Simulation summary

* the reaction SiH3CH3* → CH3* + SiH3* on Si-terminated C54-TiSi2(111) precovered with 1.7 C6H6 per nm², 1.82 nm² cell: r²SCAN+rVV10//rev-vdW-DF2 (remark: the same calculation in rev-vdW-DF2 missed its lab check on clean surfaces' barriers) reverse E<sub>a</sub> relative to isolated adsorbed products 0.78 eV, transition-state energy relative to the gas-phase reactant 0.36 eV
* the reaction AlH(CH3)2* → AlH(CH3)* + CH3* on Al/Ir-terminated IrAl(110) precovered with 15.6 Ir per nm², 1.02 nm² cell: rev-vdW-DF2 (remark: this method missed its lab check on clean surfaces' barriers; a bond is so stretched that an adsorbate may be little more than its pieces; an adsorbed state may be short-lived; further bonds break past the saddle) reverse E<sub>a</sub> relative to isolated adsorbed products 1.13 eV
* HCOOH* → COOH* + H* on Mo(321) precovered with 9.0 CO/nm², 1.11 nm² cell: optB88-vdW//rev-vdW-DF2 (remark: the same calculation in rev-vdW-DF2 missed its lab check on clean surfaces' barriers; the layer rearranges into a higher form than its reference, and a lower one may exist; the layer has a lower arrangement that the search missed; the search may have missed a lower arrangement of the layer) reverse E<sub>a</sub> relative to isolated adsorbed products 0.88 eV
* elementary step CH<sub>3</sub>CH<sub>2</sub>I* → CH<sub>3</sub>CHI* + H* on the Ru(0001) surface precovered by 3.1 Me-amd nm⁻², 1.59 nm² cell, Me-amd: N,N'-dimethylacetamidinate: RPBE//rev-vdW-DF2 (remark: the barrier may be too high, as the path starts above the reactants' lowest state; further bonds break past the saddle) reverse E<sub>a</sub> relative to isolated adsorbed products 0.34 eV, transition-state energy relative to the gas-phase reactant 3.56 eV
* SiH<sub>3</sub>Cl* → SiH<sub>2</sub>Cl* + H* step on Si-terminated t-MoSi<sub>2</sub>(112) at a C<sub>6</sub>H<sub>6</sub> precoverage of 1.8 nm⁻², 1.65 nm² cell: RPBE//rev-vdW-DF2 (remark: an adsorbed state may be short-lived; DFT didn't follow the whole path) reverse E<sub>a</sub> relative to isolated adsorbed products 1.15 eV
* the reaction Si3H8* → SiH3SiH2SiH2* + H* on Ni-terminated δ-Ni2Si(100) (axes b < a < c) precovered with 2.9 PF3 per nm², 1.05 nm² cell: RPBE//rev-vdW-DF2 (remark: the layer rearranges into a higher form than its reference, and a lower one may exist; an adsorbate has partly split) reverse E<sub>a</sub> relative to isolated adsorbed products 0.32 eV
* dissociation of adsorbed SiH<sub>2</sub>I<sub>2</sub> into SiHI<sub>2</sub>* and H* on Si-terminated Mo<sub>3</sub>Si(110) bearing 3.0 CO per nm², 1.35 nm² cell: rev-vdW-DF2 (remark: this method missed its lab check on clean surfaces' barriers) reverse E<sub>a</sub> relative to isolated adsorbed products 0.44 eV, transition-state energy relative to the gas-phase reactant -1.69 eV, transition-state destabilization relative to the clean surface, both energies referenced to the gas (positive = less stable) 0.08 eV
* reaction SiH3CH3* → CH3* + SiH3* on Si-terminated MnP-type RhSi(011) (axes b < a < c) precovered with 4.4 CH2CHCH2 per nm², 1.58 nm² cell: rev-vdW-DF2 (remark: this method missed its lab check on clean surfaces' barriers; the layer rearranges into a higher form than its reference, and a lower one may exist; the barrier may be too high, as the path starts above the reactants' lowest state) reverse E<sub>a</sub> relative to isolated adsorbed products 4.36 eV
* dissociation of SiH<sub>3</sub>Cl* into SiH<sub>2</sub>Cl* and H* on the Si-terminated NbSi<sub>2</sub>(10-12) surface precovered with 13.7 Si atoms/nm², 1.53 nm² cell: rev-vdW-DF2 (remark: this method missed its lab check on clean surfaces' barriers; the surface itself rearranges; the layer has a lower arrangement that the search missed) reverse E<sub>a</sub> relative to isolated adsorbed products 1.34 eV
* N<sub>2</sub>O* → N<sub>2</sub>* + O* on Ir(111) precovered with 7.8 CO/nm², 1.03 nm² cell: rev-vdW-DF2 (remark: this method missed its lab check on clean surfaces' barriers) reverse E<sub>a</sub> relative to isolated adsorbed products 2.05 eV, transition-state energy relative to the gas-phase reactant -0.17 eV, transition-state destabilization relative to the clean surface, both energies referenced to the gas (positive = less stable) 0.36 eV
* the reaction SiH3CH3* → CH3* + SiH3* on Si-terminated CoSi2(111) precovered with 6.3 CH2CHCH2 per nm², 1.12 nm² cell: optB88-vdW//rev-vdW-DF2 (remark: the same calculation in rev-vdW-DF2 missed its lab check on clean surfaces' barriers; the surface itself rearranges; the layer rearranges into a higher form than its reference, and a lower one may exist; the barrier may be too high, as the path starts above the reactants' lowest state; a structure isn't fully relaxed; the search may have missed a lower arrangement of the layer; the barrier may be too low, as DFT didn't follow the whole path) reverse E<sub>a</sub> relative to isolated adsorbed products 2.55 eV
* reaction H2* + Cl* → HCl* + H* on Ru/Si-terminated CsCl-type RuSi(110) precovered with 8.2 Cl per nm², 0.97 nm² cell: optB88-vdW//rev-vdW-DF2 (remark: the same calculation in rev-vdW-DF2 missed its lab check on clean surfaces' barriers; the surface itself rearranges; the layer rearranges into a lower form than its reference; the layer has a lower arrangement that the search missed; the layer rearranges into a higher form than its reference, and a lower one may exist; the search may have missed a lower arrangement of the layer) reverse E<sub>a</sub> relative to isolated adsorbed products 0.87 eV
* reaction Si2H6* → SiH3SiH2* + H* on Si-terminated IrSi(011) (axes b < a < c) precovered with 4.4 PF3 per nm², 1.57 nm² cell: rev-vdW-DF2 (remark: this method missed its lab check on clean surfaces' barriers; the surface itself rearranges; a bond is so stretched that an adsorbate may be little more than its pieces; the saddle has no imaginary mode on a rigid slab) reverse E<sub>a</sub> relative to isolated adsorbed products 0.74 eV
* decomposition of NiCl<sub>2</sub>* to NiCl* + Cl* over Al/Ni-terminated NiAl(110) in the presence of coadsorbed CH<sub>3</sub>CH(CH<sub>2</sub>)CH<sub>3</sub> (3.2 nm⁻²), 0.94 nm² cell: RPBE//rev-vdW-DF2 reverse E<sub>a</sub> relative to isolated adsorbed products 0.71 eV, transition-state destabilization relative to the clean surface, both energies referenced to the gas (positive = less stable) 0.65 eV
* SiH<sub>3</sub>CH<sub>3</sub>* → CH<sub>3</sub>* + SiH<sub>3</sub>* on Si-terminated NiSi<sub>2</sub>(111) with 1.7 PF<sub>3</sub> nm⁻² preadsorbed, 1.15 nm² cell: RPBE//rev-vdW-DF2 (remark: an adsorbed state may be short-lived) reverse E<sub>a</sub> relative to isolated adsorbed products 2.73 eV
* dissociation step AlH(CH<sub>3</sub>)<sub>2</sub>(a) → AlH(CH<sub>3</sub>)(a) + CH<sub>3</sub>(a) on the Al-terminated Al<sub>3</sub>Ta(110) slab with extra Al preadsorbed at an areal density of 17.2 nm⁻², 1.4 nm² cell: RPBE//rev-vdW-DF2 (remark: the surface itself rearranges; the barrier may be too high, as the path starts above the reactants' lowest state) reverse E<sub>a</sub> relative to isolated adsorbed products 0.27 eV
* Si<sub>2</sub>H<sub>6</sub>(ads) → SiH<sub>3</sub>SiH<sub>2</sub>(ads) + H(ads) on WSi<sub>2</sub>(112) (tetragonal, Si termination, Cl precoverage 8.0 nm⁻²), 1.24 nm² cell: rev-vdW-DF2 (remark: this method missed its lab check on clean surfaces' barriers; the surface itself rearranges; the layer rearranges into a lower form than its reference; the layer rearranges into a higher form than its reference, and a lower one may exist; the layer has a lower arrangement that the search missed; the saddle has no imaginary mode on a rigid slab; may include a further rebuilding of the surface) reverse E<sub>a</sub> relative to isolated adsorbed products 0.06 eV
* decomposition of SiH<sub>3</sub>Cl* to SiH<sub>3</sub>* + Cl* over Co/Si-terminated CoSi(100) in the presence of coadsorbed CH<sub>2</sub>CHCH<sub>2</sub> (3.4 nm⁻²), 1.17 nm² cell: r²SCAN+rVV10//rev-vdW-DF2 (remark: the same calculation in rev-vdW-DF2 missed its lab check on clean surfaces' barriers; the layer rearranges into a higher form than its reference, and a lower one may exist; the slab's lower magnetic state isn't used) reverse E<sub>a</sub> relative to isolated adsorbed products 1.12 eV, transition-state energy relative to the gas-phase reactant -0.40 eV, transition-state destabilization relative to the clean surface, both energies referenced to the gas (positive = less stable) 0.94 eV
* the reaction Si2H6* + F* → SiH3SiH2* + HF* on Si-terminated TaSi2(10-12) precovered with 15.7 F per nm², 1.53 nm² cell: optB88-vdW//rev-vdW-DF2 (remark: the same calculation in rev-vdW-DF2 missed its lab check on clean surfaces' barriers; the surface itself rearranges; the layer rearranges into a lower form than its reference; an adsorbed state may be short-lived; the layer has a lower arrangement that the search missed; the search may have missed a lower arrangement of the layer; may include a further rebuilding of the surface) reverse E<sub>a</sub> relative to isolated adsorbed products 1.65 eV